Computed values

Al0.1875Ga0.8125N–In0.125Al0.75Ga0.125N heterointerface grown on Al0.1875Ga0.8125N(0001) | HSE06+SOC | CBM of In0.125Al0.75Ga0.125N relative to Al0.1875Ga0.8125N: 0.278 eV | calculated band gap of Al0.1875Ga0.8125N: 3.60 eV | calculated band gap of In0.125Al0.75Ga0.125N: 4.10 eV